formula & space group & system & method & result \\
\hline
ZnS2 & P-421m & interstitial H & the study of a defect (r2SCAN+rVV10, against HSE06's band edges) & defect's formation energy in mid-gap, under the growth that favours it 1.32 eV \\
Zn₃Ca₅Ge₄O₁₆ & P-1 & Co_Ca defect & the study of a defect (r2SCAN, against HSE06's band edges) & defect's formation energy in mid-gap, under the growth that favours it 0.11 eV \\
BeSiAs2 & Pmc21 & interstitial H & the study of a defect (r2SCAN+rVV10, against HSE06's band edges) & defect's formation energy in mid-gap, under the growth that favours it 2.05 eV \\
WZ AlAs & - & Ge_As defect & the study of a defect (r2SCAN, against HSE06's band edges) & defect's formation energy in mid-gap, under the growth that favours it 0.33 eV \\
AlBeCdAgS₄ & Pc & Pd_Ag defect & the study of a defect (r2SCAN+rVV10, against HSE06's band edges) & defect's formation energy in mid-gap, under the growth that favours it 1.23 eV \\
Be₂CdMg₂Te₅ & P2₁ & P_Te defect & the study of a defect (r2SCAN+rVV10, against HSE06's band edges, with one trapped carrier's self-interaction removed) & defect's formation energy in mid-gap, under the growth that favours it 0.37 eV \\
V₂HfBaO₈ & C2/m & Hᵢ defect & the study of a defect (r2SCAN, against HSE06's band edges) & defect's formation energy in mid-gap, under the growth that favours it -0.14 eV \\
PbSe & Cmcm & interstitial H & the study of a defect (r2SCAN+rVV10, against HSE06's band edges) & defect's formation energy in mid-gap, under the growth that favours it 1.43 eV \\
Hg₂Cu₃I₇ & C222₁ & Hᵢ defect & the study of a defect (r2SCAN+rVV10, against HSE06's band edges) & defect's formation energy in mid-gap, under the growth that favours it 1.87 eV \\
AuZnAgSiTe₄ & I-4 & Hᵢ defect & the study of a defect (r2SCAN, against HSE06's band edges) & defect's formation energy in mid-gap, under the growth that favours it 1.52 eV \\
Al₄Cd₅S₁₁ & C2 & P_S defect & the study of a defect (r2SCAN+rVV10, against HSE06's band edges) & defect's formation energy in mid-gap, under the growth that favours it 1.21 eV \\
CuAgSrSiTe₄ & I-4 & Hᵢ defect & the study of a defect (r2SCAN, against HSE06's band edges) & defect's formation energy in mid-gap, under the growth that favours it 1.28 eV \\
MoPo₂O₇ & P2₁/c & Kᵢ defect & the study of a defect (r2SCAN, against HSE06's band edges, with one trapped carrier's self-interaction removed) & defect's formation energy in mid-gap, under the growth that favours it 2.12 eV; mid-gap cost of interstitial K from its element -1.59 eV \\
Ca₉Sb₂B₃O₉As & P6₃/mcm & N_O defect & the study of a defect (r2SCAN, against HSE06's band edges, with one trapped carrier's self-interaction removed) & defect's formation energy in mid-gap, under the growth that favours it 0.93 eV \\
SnHg₂Se₄ & I-4 & Hᵢ defect & the study of a defect (r2SCAN+rVV10, against HSE06's band edges) & defect's formation energy in mid-gap, under the growth that favours it 0.73 eV \\
Ag3PSe4 & Pmn21 & As on Se's site & the study of a defect (r2SCAN, against HSE06's band edges) & defect's formation energy in mid-gap, under the growth that favours it 1.38 eV \\
KBa₅PoB₃O₉ & P6₃mc & Hᵢ defect & the study of a defect (r2SCAN, against HSE06's band edges) & defect's formation energy in mid-gap, under the growth that favours it 1.20 eV \\
Be₇HgTe₈ & Pm & Hᵢ defect & the study of a defect (r2SCAN+rVV10, against HSE06's band edges) & defect's formation energy in mid-gap, under the growth that favours it 1.34 eV \\
Ge & P4₃2₁2 & Hᵢ defect & the study of a defect (r2SCAN, against HSE06's band edges) & defect's formation energy in mid-gap, under the growth that favours it 1.46 eV \\
Ge₂SiN₄ & R-3 & Al_Si defect & the study of a defect (r2SCAN, against HSE06's band edges) & defect's formation energy in mid-gap, under the growth that favours it 0.62 eV \\
AlHgCuSe₃ & C222₁ & Hᵢ defect & the study of a defect (r2SCAN+rVV10, against HSE06's band edges) & defect's formation energy in mid-gap, under the growth that favours it 1.44 eV \\
Cd₃MgTe₄ & I-42m & Hᵢ defect & the study of a defect (r2SCAN+rVV10, against HSE06's band edges) & defect's formation energy in mid-gap, under the growth that favours it 2.11 eV \\
Al₃GaO₆ & Cm & Auᵢ defect & the study of a defect (r2SCAN, against HSE06's band edges) & defect's formation energy in mid-gap, under the growth that favours it 6.46 eV; mid-gap cost of interstitial Au from its element 6.46 eV \\
kesterite SnBeCu₂Se₄ & - & Hᵢ defect & the study of a defect (r2SCAN+rVV10, against HSE06's band edges) & defect's formation energy in mid-gap, under the growth that favours it 1.72 eV \\
cubic Sb₂O₃ & - & F_O defect & the study of a defect (r2SCAN+rVV10, against HSE06's band edges) & defect's formation energy in mid-gap, under the growth that favours it 0.06 eV \\
CaGeO₃ perovskite & Pnma & Fᵢ defect & the study of a defect (r2SCAN, against HSE06's band edges) & defect's formation energy in mid-gap, under the growth that favours it 3.89 eV; mid-gap cost of interstitial F from its element 0.46 eV \\
SrBa₃C₆ & P-1 & N_C defect & the study of a defect (r2SCAN+rVV10, against HSE06's band edges) & defect's formation energy in mid-gap, under the growth that favours it -0.19 eV \\
AlInO₃ & Pnma & Hᵢ defect & the study of a defect (r2SCAN, against HSE06's band edges) & defect's formation energy in mid-gap, under the growth that favours it -0.25 eV \\
K3TaO4 & Pnma & interstitial H & the study of a defect (r2SCAN, against HSE06's band edges) & defect's formation energy in mid-gap, under the growth that favours it 0.87 eV \\
Pb₃AgSiSe₄Br₃ & P6₃ & As_Se defect & the study of a defect (r2SCAN, against HSE06's band edges, with one trapped carrier's self-interaction removed) & defect's formation energy in mid-gap, under the growth that favours it 1.03 eV; peak energy of the acceptor's emission 1.33 eV \\
SnTa2O6 & C2/c & N on O's site & the study of a defect (r2SCAN, against HSE06's band edges, with one trapped carrier's self-interaction removed) & defect's formation energy in mid-gap, under the growth that favours it 1.46 eV \\
WBS₃ & R3m & Hᵢ defect & the study of a defect (r2SCAN+rVV10, against HSE06's band edges) & defect's formation energy in mid-gap, under the growth that favours it 2.36 eV \\